DFT results

compound & space group & method & result \\
\hline
hexagonal LiAtO3 & P63 & r²SCAN & electrons per atom (filled shells, At 6p) 2.0; band centre from the valence band top (filled shells, At 6p) -4.95 eV; electrons per atom (filled shells, O 2p) 5.0; band centre from the valence band top (filled shells, O 2p) -2.16 eV \\
Na3Sc3PuS8 & R-3m & r²SCAN & magnetic moment 0.3 μB/atom \\